Simulation summary

Task: estimate the r2SCAN with HSE06 band edges result for Se substituting for O in tetragonal dizinc stannate in P4₁22, #91 (8d site, nearest neighbors 3 Zn + 1 Sn, mean bond length 2.04 Å) (remark: the host's gap may be too narrow).
Answer: transition level above valence band (+2/+1) 1.06 eV, transition level below conduction band (+2/+1) 2.21 eV, transition level above valence band (+1/0) 1.49 eV and transition level below conduction band (+1/0) 1.79 eV

Q: What does DD-r2SCAN give for the N-F pair (N_O–Fᵢ) in α-quartz silicon(IV) oxide (μ_tot(q = -1) = 1 μB, μ_tot(q = -2) = 0 μB) (remark: it has rearranged away from the named sites; the pair isn't bound at some charges)?
A: The transition level above valence band (-1/-2) is 6.64 eV and the transition level below conduction band (-1/-2) is 3.94 eV.

Q: What does DD-r2SCAN give for the Ge-Zr pair (Ge_Al–Zr_Al) in aluminium nitride (lowest-energy configuration for each charge state) (remark: not checked against measurements)?
A: The transition level above valence band (0/-1) is 4.98 eV, the pressure coefficient of the transition level's height above the valence band (0/-1) is 8 meV/GPa and the pressure coefficient of the transition level's depth below the conduction band (0/-1) is 36 meV/GPa.

Task: estimate the r2SCAN with HSE06 band edges result for B substituting for O in orthorhombic ordered Mg₀.₅Zn₀.₅O in Pmc2₁, #26 (ordered alloy, 2a site coordinated by 2 Mg and 2 Zn at an average distance of 1.98 Å) (remark: an unsure finite-size correction; the host's gap may be too narrow; the carriers probably lie mostly on the host's atoms).
Answer: transition level above valence band (+5/+3) 1.44 eV and transition level below conduction band (+5/+3) 2.42 eV

Task: estimate the DD-RSH-CAM result for Hf substituting for Al in cubic ordered Ga₀.₇₅Al₀.₂₅P in P4̄3m, #215 (alloy with an ordered atomic arrangement) (remark: spin-orbit coupling matters here, and is left out; less sure for a partly filled d or f shell; a charge may not be stable; this method missed its lab check).
Answer: transition level above valence band (0/-1) 2.28 eV and transition level below conduction band (0/-1) 0.10 eV

Q: What does hybrid DFT (HSE06) give for the Hf-vacancy pair (Hf_Al–V_Al) in α-aluminum(III) oxide in R3̄c, #167 (lowest-energy configuration for each charge state) (remark: not checked against measurements)?
A: The transition level above valence band (0/-1) is 1.55 eV, the pressure coefficient of the transition level's height above the valence band (0/-1) is 1 meV/GPa and the pressure coefficient of the transition level's depth below the conduction band (0/-1) is 50 meV/GPa.

Task: estimate the DFT (r2SCAN) result for Ni substituting for Y in cubic yttrium sesquioxide (Y site with O coordination number 6 and average bond distance 2.28 Å, supercell moment 1 μB for charge -2, 0 μB for charge -3, metastable atomic arrangement for charge -2) (remark: it has rearranged away from the named sites; this method missed its lab check).
Answer: transition level above valence band (-2/-3) 4.05 eV and transition level below conduction band (-2/-3) 0.62 eV

Task: estimate the DD-r2SCAN result for Pd substituting for In in indium monophosphide (μ_tot(q = -1) = 2 μB, μ_tot(q = -2) = 1 μB) (remark: the spin is unsure).
Answer: transition level above valence band (-1/-2) 1.30 eV and transition level below conduction band (-1/-2) 0.18 eV

Q: What does hybrid DFT (HSE06) give for substitutional fluorine on the selenium sublattice of an unsupported 2H-WSe₂ monolayer at 4% tensile biaxial strain (remark: such values missed their lab check)?
A: The transition level above valence band (+1/0) is 0.57 eV, the transition level below conduction band (+1/0) is 0.92 eV and the transition level relative to the vacuum level (+1/0) is -5.02 eV.

Task: estimate the r2SCAN with HSE06 band edges + a polaron self-interaction correction result for P substituting for Se in cubic ordered Mg₀.₁₂₅Zn₀.₈₇₅Se in F4̄3m, #216 (ordered alloy, 16e site, first shell of 3 Zn and 1 Mg atoms, mean neighbour distance 2.47 Å) (remark: may be too deep; the host's gap may be too narrow; this method missed its lab check).
Answer: transition level above valence band (0/-1) 0.86 eV and transition level below conduction band (0/-1) 1.64 eV

Q: What does r2SCAN with HSE06 band edges give for Ce substituting for Zn in cubic ordered ZnSe₀.₂₅S₀.₇₅ in P4̄3m, #215 (alloy with an ordered atomic arrangement) (remark: less sure for a partly filled d or f shell; a charge may not be stable; the host's gap may be too narrow; not checked against measurements)?
A: The transition level above valence band (+2/+1) is 0.11 eV and the transition level below conduction band (+2/+1) is 2.92 eV.

Task: estimate the hybrid DFT (HSE06) result for N on O's site next to a vacancy of Zn in wurtzite ZnO in P63mc (net spin 2 μB at charge +1 and 1 μB at charge 0, in a metastable form at charge +1) (remark: one charge is never the lowest (negative U)).
Answer: transition level above valence band (+1/0) 1.90 eV and transition level below conduction band (+1/0) 0.64 eV

Task: estimate the DD-RSH-CAM + a hydrogenic model with r2SCAN's band mass result for Mg in an interstitial position in monoclinic BiSbTe₃ in P2/m, #10 (alloy with an ordered atomic arrangement) (remark: an unsure finite-size correction; a lower state may be missing; spin-orbit coupling matters here, and is left out; this method missed its lab check).
Answer: transition level above valence band (+2/+1) 0.47 eV, transition level below conduction band (+2/+1) 0.00 eV, transition level above valence band (+1/0) 0.47 eV and transition level below conduction band (+1/0) 0.00 eV

Q: What does hybrid DFT (HSE06) give for Sn substituting for Mg in tetragonal ordered Mg₀.₅Zn₀.₅Se in P4̄m2, #115 (alloy with an ordered atomic arrangement) (remark: the host's gap may be too narrow)?
A: The transition level above valence band (+2/+1) is 1.51 eV, the transition level below conduction band (+2/+1) is 1.44 eV, the transition level above valence band (+1/0) is 1.80 eV and the transition level below conduction band (+1/0) is 1.14 eV.

Q: What does HSE06 on r2SCAN geometries give for an extra Ni atom in amorphous SiOₓ with x = 1.5 (mean over cells' lowest sites) (remark: not checked against measurements; the glass is a bond-switching model)?
A: The transition level above valence band (0/-1) is 3.11 eV.

Task: estimate the hybrid DFT (HSE06) result for Mn on Mo's site beside an adatom of H in free-standing monolayer 2H-MoSe2 (remark: the defect holds the carrier little better than the perfect sheet does; such values missed their lab check).
Answer: transition level above valence band (-1/-2) 2.32 eV, transition level below conduction band (-1/-2) -0.35 eV and transition level relative to the vacuum level (-1/-2) -3.40 eV

Q: What does r2SCAN with HSE06 band edges + a polaron self-interaction correction give for Zr substituting for Al in cubic ordered AlSb₀.₁₂₅As₀.₈₇₅ in F4̄3m, #216 (ordered alloy, 16e site, 4 As neighbours at a mean 2.48 Å) (remark: less sure for a partly filled d or f shell; this method missed its lab check)?
A: The transition level above valence band (+1/0) is 1.14 eV and the transition level below conduction band (+1/0) is 0.51 eV.

Task: estimate the DFT (r2SCAN) result for Ag substituting for Hf in ordered Hf₀.₅Zr₀.₅O₂ in Pc, #7 (μ_tot(q = -2) = 1 μB, μ_tot(q = -3) = 0 μB) (remark: this method missed its lab check).
Answer: transition level above valence band (-2/-3) 2.22 eV and transition level below conduction band (-2/-3) 2.25 eV

Q: What does DFT (r2SCAN) give for a Sb antisite on the Ga site in gallium(III) antimonide (lowest-energy configuration for each charge state) (remark: not checked against measurements)?
A: The transition level above valence band (+1/0) is 0.41 eV, the pressure coefficient of the transition level's height above the valence band (+1/0) is 18 meV/GPa and the pressure coefficient of the transition level's depth below the conduction band (+1/0) is 123 meV/GPa.

Task: estimate the DFT (r2SCAN) result for the Fe-N pair (Fe_Ga–Nᵢ) in gallium mononitride (lowest-energy configuration for each charge state) (remark: not checked against measurements).
Answer: transition level above valence band (0/-1) 2.30 eV, pressure coefficient of the transition level's height above the valence band (0/-1) -3 meV/GPa and pressure coefficient of the transition level's depth below the conduction band (0/-1) 38 meV/GPa

Task: estimate the r2SCAN with HSE06 band edges result for Ge on P's site in InAlP2 in P-4m2 (remark: this method missed its lab check).
Answer: transition level above valence band (+1/0) 0.27 eV, transition level below conduction band (+1/0) 2.00 eV, transition level above valence band (0/-1) 0.73 eV and transition level below conduction band (0/-1) 1.54 eV

Q: What does DD-r2SCAN give for the Ge-vacancy pair (Ge_Si–V_C) in 4H-carborundum (lowest-energy configuration for each charge state) (remark: not checked against measurements)?
A: The transition level above valence band (+1/0) is 1.95 eV, the pressure coefficient of the transition level's height above the valence band (+1/0) is -3 meV/GPa and the pressure coefficient of the transition level's depth below the conduction band (+1/0) is 6 meV/GPa.

Task: estimate the hybrid DFT (HSE06) result for Pd substituting for Pb in galena (lead monosulfide) (remark: spin-orbit coupling matters here, and is left out; less sure for a partly filled d or f shell; this method missed its lab check).
Answer: transition level above valence band (0/-2) 0.27 eV and transition level below conduction band (0/-2) 0.54 eV

Q: What does HSE06 + a hydrogenic model with r2SCAN's band mass give for Be on In's site in InAl3As4 in P-43m (an ordered alloy) (remark: not checked against measurements)?
A: The transition level above valence band (0/-1) is 0.09 eV and the transition level below conduction band (0/-1) is 2.07 eV.

Q: What does DD-r2SCAN give for the Cu-S pair (Cu_Ga–S_As) in gallium monoarsenide (lowest-energy configuration for each charge state)?
A: The transition level above valence band (0/-1) is 0.30 eV, the pressure coefficient of the transition level's height above the valence band (0/-1) is -4 meV/GPa and the pressure coefficient of the transition level's depth below the conduction band (0/-1) is 118 meV/GPa.

Task: estimate the DD-RSH-CAM result for Ba on Al's site in YAl3N4 in Cm (an ordered alloy, on the 2a site with 4 N neighbours at a mean 1.96 Å) (remark: this method missed its lab check).
Answer: transition level above valence band (0/-1) 1.20 eV and transition level below conduction band (0/-1) 3.05 eV

Task: estimate the rev-vdW-DF2 result for a vacancy of Pt beside an adatom of H in free-standing monolayer 1T-PtSe2 (remark: an unsure charge correction; such values missed their lab check).
Answer: transition level above valence band (-1/-2) 2.02 eV, transition level below conduction band (-1/-2) -0.72 eV and transition level relative to the vacuum level (-1/-2) -3.84 eV

Q: What does hybrid DFT (HSE06) give for the Nb-H pair (Nb_Hf–Hᵢ) in monoclinic hafnium(IV) oxide (μ_tot(q = 0) = 0 μB, μ_tot(q = -1) = 1 μB)?
A: The transition level above valence band (0/-1) is 4.27 eV and the transition level below conduction band (0/-1) is 1.45 eV.

Task: estimate the DD-RSH-CAM result for Rh substituting for C in orthorhombic silicon carbodiimide nitride in Aea2, #41 (remark: less sure for a partly filled d or f shell; a charge may not be stable; an unsure finite-size correction; the carriers may be the host's own).
Answer: transition level above valence band (-3/-5) 7.31 eV and transition level below conduction band (-3/-5) 0.15 eV

Task: estimate the hybrid DFT (HSE06) result for the P-Si pair (P_Si–Si_Hf) in tetragonal hafnium(IV) silicate in I4₁/amd, #141 (lowest-energy configuration for each charge state) (remark: not checked against measurements).
Answer: transition level above valence band (+1/0) 5.00 eV, pressure coefficient of the transition level's height above the valence band (+1/0) 63 meV/GPa and pressure coefficient of the transition level's depth below the conduction band (+1/0) -38 meV/GPa

Q: What does r2SCAN with HSE06 band edges give for H substituting for F in β-yttrium(III) fluoride (8d site, nearest neighbors 3 Y + 8 F, mean bond length 2.55 Å) (remark: the host's gap may be too narrow)?
A: The transition level above valence band (+2/0) is 4.76 eV and the transition level below conduction band (+2/0) is 5.50 eV.

Q: What does hybrid DFT (HSE06) give for Ti on Ga's site next to a vacancy of O in beta-Ga2O3 in C2/m (on the Ga site with 6 O neighbours at a mean 2.00 Å and the O site with 3 Ga neighbours at a mean 1.87 Å, net spin 0 μB at charge +1 and 1 μB at charge 0) (remark: the pair isn't bound at some charges)?
A: The transition level above valence band (+1/0) is 3.32 eV and the transition level below conduction band (+1/0) is 0.89 eV.